Computed values

Formula  Space group  Theory  Remark  ΔE_f [eV per atom]
Hg₂SiTe₄  I4̄2m, no. 121  MACE-MPA-0 (machine-learned potential)  -  -0.14
BiSbCrO₅  P1̄, no. 2  PBE+U  -  -1.85
Cu₂Cd₂MgO₅  Cm, no. 8  LDA  not the ground state; doubtful: it includes the strain energy of another functional's geometry  -1.31
ordered Sc₄SiNSe₁.₅S₀.₅  C2/m, no. 12  r²SCAN  -  -1.56
In₄PdPt  P4/mmm, no. 123  r²SCAN  -  -0.54
Ag₃SO₄F  P4̄3m, no. 215  SevenNet-l3i5 (machine-learned potential)  -  -0.90
Bi₄Sc₅Se  I4/m, no. 87  GGA-PBEsol  -  -0.90
PtTaBr6  C2/m  BEEF-vdW  doubtful: it includes the strain energy of another functional's geometry  -0.70
ordered Mg₀.₅Hg₀.₅BeTe₂  R3m, no. 160  r²SCAN  -  -0.46
PdPt3Si4  Cm  HSE  doubtful: it includes the strain energy of another functional's geometry  -0.77
Hf4Zr2GaBi2  Amm2  MACE-MPA-0 (machine-learned potential)  -  -0.32
AlTa₈P₃  P422, no. 89  GAM  -  -0.69
Cs3RhO4  I4/mmm  vdW-DF2  doubtful: it includes the strain energy of another functional's geometry  -1.40
PbGe₃Se₂Te₂  Fmm2, no. 42  PET-OMat-S (machine-learned potential)  -  -0.19
Zr₆C  P3̄1m, no. 162  PET-OMAD-S (machine-learned potential)  -  -0.24
Cs2HfClBr5  I4mm  r²SCAN  -  -2.10
FeHgC₄N₄S₄  I4̄, no. 82  vdW-DF-C09  doubtful: it includes the strain energy of another functional's geometry  0.19
SrPbMgH6  P3m1  PET-MAD-S 1.6 (machine-learned potential)  -  -0.10
Zr₄Ba₄O₁₁  Amm2, no. 38  MACE-MPA-0 (machine-learned potential)  doubtful  -3.22
InBAs₂  P3m1, no. 156  RPA@r2SCAN  -  0.17
NiTaGe  Pnma, no. 62  r²SCAN  -  -0.45
ordered Ba₀.₅Ca₀.₅Te  P4/mmm, no. 123  vdW-DF-C09  -  -1.78
HgCu₂SiS₂TeSe  P1, no. 1  PET-OMAD-S (machine-learned potential)  -  -0.29
C18H10O4  P-1  GGA-PBEsol  doubtful: it includes the strain energy of another functional's geometry  -0.20
CuCaSb₂  P4/nmm, no. 129  LAK  doubtful: it includes the strain energy of another functional's geometry  -0.43
KPtAu3C6N6  P312  GGA-PBEsol  doubtful: a missing or small moment may come from starting with too little spin, or none  0.44
BiNiRhSrSb  P4/nmm, no. 129  LDA  doubtful: it includes the strain energy of another functional's geometry  -0.54
Pb7Se6Te  C2/m  PET-OMat-S (machine-learned potential)  -  -0.54
PbSn₃Au₂  Pn3̄m, no. 224  GGA-PBEsol  -  -0.10
AlCuRh₂  P2/m, no. 10  RPA@r2SCAN  -  -0.39
Fe₅NiRh₄  P3m1, no. 156  r²SCAN  -  0.03
NbZrHfN₃  P3m1, no. 156  WC  doubtful: it includes the strain energy of another functional's geometry  -1.91